Computed values

Within LDA (VWN), the (001) surface of bcc Ta (11.5 Å thick film) (remark: doubtful: it includes the strain energy of another functional's geometry) is found to have a surface energy γ of 2.9 J m-2. Experimentally, Ta (Im-3m) has a mean surface energy of 2.5 J/m² (solid at melting point).
The (11-20) surface of wurtzite GaP (9.6 Å thick film) was studied in DFT (PBE) (remark: doubtful: it includes the strain energy of another functional's geometry), where its surface energy γ equals 0.7 J m-2. Experiment gives GaP (F-43m) a surface energy of 0.94 J/m² ((110) face, fracture energy, fracture experiments).
The (010) surface of WMoGe2Si2 [Cm] (9.8 Å thick film) was studied in DFT (r2SCAN) (remark: doubtful: it includes the strain energy of another functional's geometry), where its surface energy γ equals 2.4 J m-2.
Within SevenNet-l3i5 (machine-learned potential), the (11-20) surface of HfNbC2 [P-6m2] (6.4 Å thick film) is found to have a surface energy γ of 2.5 J m-2.
Within PET-OMat-S (machine-learned potential), the (110) surface of Ni2GeSi [Pmm2] (9.1 Å thick film) is found to have a surface energy γ of 0.8 J m-2.
Within DFT (PBE), the (100) surface of CaBeTiPb2 [P4/nmm] (6.7 Å thick film) is found to have a surface energy γ of 0.6 J m-2.
The (100) surface of FeNiB2 [Pmn2_1] (6.1 Å thick film) was studied in MACE-MPA-0 (machine-learned potential), where its surface energy γ equals 2.5 J m-2.
The (110) surface of AgTaS3 [Cmcm] (6.6 Å thick film) was studied in rev-vdW-DF2 (remark: doubtful: it includes the strain energy of another functional's geometry), where its surface energy γ equals 1.0 J m-2.
Within DFT (PBE), the (100) surface of RbHg2 [Imma] (8.0 Å thick film) is found to have a surface energy γ of 0.4 J m-2.
Within PET-OMat-S (machine-learned potential), the (010) surface of In2GaAlN4 [Cm] (6.7 Å thick film) is found to have a surface energy γ of 1.4 J m-2.
Within DFT (PBEsol), the (001) surface of rock-salt RbCl [Fm-3m] (19.6 Å film) is found to have a surface energy γ of 0.1 J m-2.
Within DFT (r2SCAN), the (010) surface of MgZnO2 [Cm] (8.2 Å thick film) is found to have a surface energy γ of 1.4 J m-2.